Computed values

## trigonal Pt$_{5}$Bi$_{4}$Te$_{2}$ [P$\bar{3}$m1], pair: Bi Te
PET-MAD, in a cluster expansion on structures that the potential relaxed and DFT didn't results
remark: or higher
temperature at which the structure becomes fully disordered in a cluster expansion trained on machine-learning potential energies: 4000 K